Crystal, Space group, Method, Result
Cs3Cr3Hg4Sb5, "Amm2, #38", DFT-r2SCAN, formation energy -0.20 eV/atom
TiPt3, "P63/mmc, #194", DFT-PBE, density 17.09 g/cm³; energy above competing phases 13 meV/atom; cohesive energy 6.32 eV/atom; states at Fermi level 0.27 per eV per atom